ωB97M-V/SMD//B3LYP-D4 with no outer waters predicts that aqueous-phase [In(C2H3N3)2(OH)(H2O)3]2+ (octahedral, singlet, ligand bound by 2 ring N, protonated at ring N ×2; ligand, in any protonation state: 1,2,4-triazole) has an intrinsic atomic orbital charge on In of 1.56 e, a mean intrinsic atomic orbital charge per 1,2,4-triazole ligand of 0.33 e, a mean intrinsic atomic orbital charge per water ligand of 0.14 e, an intrinsic atomic orbital charge on the hydroxide ligand of -0.62 e and an intrinsic atomic orbital charge on the most positive H of 0.440 e.